PBEsol on HSE06 bands + SOC run on GaBP₂ [No. 160], biaxial ε∥ = +0.5%, (101̄0) plane (remark: doubtful) finished: μp normal to the strained plane at 300 K = 1081 cm2/V·s
PBEsol on HSE06 bands + SOC run on Mg2STe [P3m1], +0.75% biaxial strain in the (0001) plane (remark: doubtful) finished: μp normal to the strained plane at 300 K = 1.471 cm2/V·s
PBEsol on HSE06 bands + SOC run on chalcopyrite BeSiN2 [I-42d] finished: μp normal to the strained plane at 300 K = 66.42 cm2/V·s